{"compound": "rhombohedral MgLaPd4In2", "space_group": "No. 166", "method": "HSE", "density of states within about 0.2 eV of the Fermi energy [states/eV per atom]": 0.369}
{"compound": "monoclinic BiBO3 (100)", "space_group": "No. 14", "system": "film thickness 12.4 Å", "method": "PBEsol+D3(BJ)", "valence band maximum below the vacuum level [eV]": 5.74}
{"compound": "rhombohedral BaPb3", "space_group": "No. 166", "method": "GGA-PBEsol", "density of states within about 0.4 eV of the Fermi energy [states/eV per atom]": 0.489}
{"compound": "trigonal Sc3HfC2S2 (11-20)", "space_group": "No. 156", "system": "film thickness 8.5 Å", "method": "PET-OMat-S (machine-learned potential)", "surface formation energy [J m⁻²]": 1.81}
{"compound": "tetragonal Sr3Ta2O7", "space_group": "No. 139", "system": "neutral O vacancy (V_O) (site 3 of 3), cell size N_atoms = 24", "method": "GGA-PBEsol", "density of states within about 0.4 eV of the Fermi energy [states/eV per atom]": 0.324}
{"compound": "hexagonal CdO", "space_group": "No. 194", "method": "WC", "density of states within about 0.2 eV of the Fermi energy [states/eV per atom]": 0.160, "avg. Fermi velocity vF [10⁵ m/s]": 1.707}
{"compound": "rhombohedral YZr2Cu9", "space_group": "No. 166", "system": "neutral Cu vacancy (V_Cu) (site 2 of 3), cell size N_atoms = 36", "method": "AM05", "density of states within about 0.4 eV of the Fermi energy [states/eV per atom]": 0.751}
{"compound": "monoclinic Nb3W4Mo4 (100)", "space_group": "No. 12", "system": "film thickness 14.3 Å", "method": "vdW-DF2", "vacuum work function [eV]": 4.62}